Computed values

When a neutral vacant boron site (site 3 of 4) in rhombohedral GaB₄P₅ (R3m) (40-atom host supercell, chemical potentials taken from the elemental phases) is calculated with SevenNet-0 (machine-learned potential), the formation enthalpy is 2.12 eV.

When the (10-10) face of trigonal Rh₂NiZn₃ (P-3m1) (10.8 Å thick film) is calculated with PBEsol, the DOS within ~0.2 eV of EF is 0.731 states/eV per atom.